Task: estimate the r2SCAN result for tetragonal Ag2Au5Mg (space group I4/mmm, No. 139).
Answer: nearest neighbours (Ag–Ag) 2.89 Å, nearest neighbours (Au–Au) 2.89 Å and nearest neighbours (Mg–Au) 2.89 Å

Task: estimate the r2SCAN result for tetragonal Al2AuBaIn (space group I4mm, No. 107).
Answer: elastic constant (C11) 113 GPa, elastic constant (C12) 19.7 GPa, elastic constant (C13) 47.3 GPa, elastic constant (C33) 85.7 GPa, elastic constant (C44) 41.3 GPa and elastic constant (C66) 28.3 GPa

Q: What does r2SCAN give for monoclinic Ni7Ta2 (space group C2/m, No. 12)?
A: The interband ε2 (0.5 eV) is 111, the interband ε2 (0.75 eV) is 79, the interband ε2 (1 eV) is 57, the interband ε2 (1.25 eV) is 45, the interband ε2 (1.5 eV) is 38 and the interband ε2 (2 eV) is 26.

Q: What does r2SCAN give for rhombohedral P3SSe4Y8 (space group R-3m, No. 166)?
A: The permittivity at 633 nm (ε1) is -0.76 and the permittivity at 633 nm (ε2) is 2.5.

Q: What does r2SCAN+U give for triclinic Cl6In2LiTi (space group P-1, No. 2)?
A: The electron mass (at 7° from c) is 3.1 m_e and the electron mass (at 10° from [111]) is 5.1 m_e.

Task: estimate the HSE06 result for orthorhombic Ag2SnTe3 (space group Imm2, No. 44).
Answer: calculated band gap with spin-orbit coupling 0.00 eV
As measured, Ag2SnTe3 (phase not stated) has a band gap of 0.08 eV (electrical).

Q: What does r2SCAN give for Nb2Ir2InSb (space group I-42d)?
A: The electron mass (in the ab plane) is 0.29 m_e and the electron mass (along c) is 0.52 m_e.

Q: What does r2SCAN+rVV10 give for triclinic PS4Sr (space group P-1, No. 2)?
A: The electron density of states mass is 5.6 m_e, the effective density of conduction states at 300 K is 3.4e+20 per cm³, the distance to the next conduction band is 0.47 eV, the hole mass is 0.95 m_e, the hole density of states mass is 1.0 m_e and the effective density of valence states at 300 K is 2.7e+19 per cm³.

Q: What does r2SCAN give for Th2SbN2 (space group I4/mmm)?
A: The mean Bader basin volume (Th) is 21.4 Å³, the mean Bader basin volume (Sb) is 43.3 Å³ and the mean Bader basin volume (N) is 14.0 Å³.

Task: estimate the HSE06 result for monoclinic BiMnSe3 (space group P21/m, No. 11).
Answer: calculated gap of one spin 1.37 eV

Q: What does r2SCAN+rVV10 give for K2LiLuAs2 (space group Ibam)?
A: The electrons per atom (filled shells, K 3p) is 6.0, the band centre from the valence band top (filled shells, K 3p) is -14.53 eV, the electrons per atom (filled shells, Lu 5d) is 2.0, the electrons per atom (filled shells, Lu 4f) is 14, the band centre from the valence band top (filled shells, Lu 4f) is -4.34 eV and the electrons per atom (filled shells, As 4s) is 1.6.

Task: estimate the r2SCAN result for tetragonal CoCrV2 (space group P4/mmm, No. 123).
Answer: nearest neighbours (V–Co) 2.51 Å and nearest neighbours (V–Cr) 2.51 Å